When rhombohedral MnCuS2 (No. 166) is calculated with DFT-PBEsol, the density of states within about 0.2 eV of the Fermi level is 0.347 states/eV per atom, the mean Fermi velocity is 2.589 10⁵ m/s, the spin polarisation near the Fermi level is -54.65 %, the largest spin moment on one atom is 1.986 μB and the orbital moment of the most magnetic element is 0.013 μB.
We ran DFT-PBEsol on monoclinic TaNb2Ru8Co (No. 8) (-1.5% biaxial strain parallel to (001), zero out-of-plane strain) and found that its density of states within about 0.4 eV of the Fermi level is 1.077 states/eV per atom, its energy relative to the unstrained cell is 15.29 meV/atom and its mean in-plane stress, positive in tension is -11.72 GPa.
Experimentally, unstrained BeO (P63mc) has a size of the birefringence of 0.014 (single crystal). Experimentally, unstrained BeO (bromellite (wurtzite type), P63mc) has a refractive index of 1.719 (at 589 nm). Experimentally, unstrained BeO (wurtzite, P63mc) has an electronic permittivity of 2.95. When beta-beryllia ((001)-plane biaxial strain: +1%) is calculated with DFT-PBEsol, the lowest optical phonon at the zone centre (negative if imaginary) is 186.1 cm⁻¹, the mean electronic relative permittivity is 3.046, the long-wavelength refractive index (mean over directions) is 1.745 and the birefringence (extraordinary less ordinary index) is -0.020.
When rhombohedral PbIn2SnO6 (No. 148) is calculated with hybrid DFT (HSE06), the calculated smallest direct gap is 3.054 eV.
We ran PET-OMat-S (machine-learned potential) on cubic UCo4Ga (No. 216) and found that its shear modulus (Hill average) is 48.61 GPa, its Young's modulus (Hill average) is 133.6 GPa, its elastic constant C11 is 221.3 GPa, its elastic constant C12 is 155.7 GPa, its elastic constant C44 is 63.31 GPa and its Poisson's ratio (Hill average) is 0.375.
When monoclinic La2YCu3O6 (No. 12) ((001)-plane biaxial strain: +1.5%) is calculated with DFT-PBEsol, the longest distance from O to its first shell of neighbours is 1.805 Å and the strain normal to the (001) plane is -1.968 %.
When monoclinic Sr2Ti2SnO8 (No. 12) (with the lattice vectors of Ca2Ti2SnO8) is calculated with LC-ωPBE, the calculated smallest direct gap is 10.46 eV.
We ran r2SCAN+D3(BJ) on monoclinic SrBi2O4 (No. 12) and found that its calculated band gap is 3.04 eV.
When TiNbRu2Co2 (Imm2) (+0.75% biaxial strain in the (010) plane) is calculated with r2SCAN+rVV10, the density of states within about 0.2 eV of the Fermi level is 1.180 states/eV per atom.
When Mg2MnAs2O8 (P-1) is calculated with DFT (r2SCAN), the calculated band gap is 1.55 eV.
When triclinic ZnBiAsO5 (No. 2) is calculated with hybrid DFT (HSE06), the calculated smallest direct gap is 4.895 eV.
We ran HSEsol on ScHSSe (Cmc21) (+1% biaxial strain in the (010) plane) and found that its calculated smallest direct gap is 2.478 eV and its median energy of the optical transitions is 6.000 eV.
We ran hybrid DFT (HSE06) on monoclinic Cu2CdGeSe2Te2 (No. 5) (-2.4% biaxial strain parallel to (010), zero out-of-plane strain) and found that its calculated smallest direct gap is 0.939 eV, its energy relative to the unstrained cell is 12.65 meV/atom and its mean in-plane stress, positive in tension is -3.120 GPa.
When tetragonal TaRh2 (No. 141) is calculated with OFR2 (remark: doubtful: it includes the strain energy of another functional's geometry), the energy relative to the Pnma structure is -19.12 meV/atom.
When NO2 (P-1) (at 4.5 GPa) is calculated with r2SCAN+D3(BJ) (remark: doubtful), the hole mass (harmonic mean over directions) is 1.077 m_e.
When orthorhombic Mg3YTe4 (No. 65) is calculated with DFT-PBEsol, the formation energy is -0.93 eV/atom.